Computed values

lead cadmium sulfide (Pb3CdS4) (Imm2), (100)-oriented surface, 10.1 Å thick layer; PBEsol; surface energy: 0.54 J m⁻²
Ti5Pt4Pd intermetallic (P4/mmm), (110)-oriented surface, 3.9 Å thick layer; PBEsol; surface energy: 2.28 J m⁻²
Co4Ni3 intermetallic (Immm), (110)-oriented surface, 8.0 Å thick layer; PBEsol; surface energy: 2.45 J m⁻²
NaO3 (Imm2), (010) surface, 13.5 Å film; HSE06 (remark: doubtful: it includes the strain energy of another functional's geometry); surface energy: 0.53 J m⁻²